Calculated properties

BiSbTe3 (P2/m), Cd incorporated on the Sb sublattice, ordered alloy / r²SCAN+rVV10 / Bader charge on Cd for defect charge state q = -1: 0.64 e
amorphous Si3N4 with 4.3 F and 4.3 NH per nm², C atom (bonded to H and 2 C; one of 5 alike) of intact adsorbed aniline, coverage 0.86 per nm² / r²SCAN ΔSCF on r²SCAN+rVV10 geometries (remark: not checked against measurements; one small patch, and a learned potential made the glass; the surface is metastable, as it has a lower form) / ΔEB C 1s vs. gas-phase aniline C bonded to H and 2 C, mean over 5 such atoms: 0.04 eV / initial-state part of the C 1s shift (relative to C bonded to H and 2 C in gaseous aniline, a mean over 5 such atoms): 1.10 eV / final-state (screening) part of the C 1s shift (relative to C bonded to H and 2 C in gaseous aniline, a mean over 5 such atoms): -1.06 eV
amorphous indium zinc oxide with an atomic In:Zn ratio of 1:3, In atom (bonded to 4 O at 2.04 to 2.08 Å), pristine, quenched model 5 / r²SCAN with semicore states (remark: such values missed their lab check, which had only other elements; a learned potential made the glass) / ¹¹⁵In NMR quadrupolar coupling parameter C_Q: -225 MHz
a-HfO2 functionalized with OH at 6.7 groups/nm², surface Hf atom (bonded to 6 O and H; 3.0 Å below the adsorbate-free surface's top heavy atom) beside intact adsorbed SiH3Cl, surface coverage 0.84 nm⁻² / HSE06 ΔSCF on r²SCAN+rVV10 geometries (remark: its lab check passed, but had no case like this; one small patch, and a learned potential made the glass; its calibration, in a metal, may not carry over; at best metastable, as a reacted form is lower; less sure for a transition metal in a compound) / Hf 4f7/2 BE (vs. E_vac of the adsorbate-free surface, one-point calibration to experiment): 20.79 eV